According to LDA on r2SCAN+rVV10 geometries, a free-standing (100) film of 6 cation layers cut from rutile (P42/mnm) TiO2 (2×2 cell, with 3 HCl taken up on each face per 54 Å² cell) (remark: not checked against measurements; these methods wrongly put other TiO2 phases below rutile) has a ΔE vs. bulk rutile (P42/mnm) + free HCl at 0 K of -7.4 meV per cation.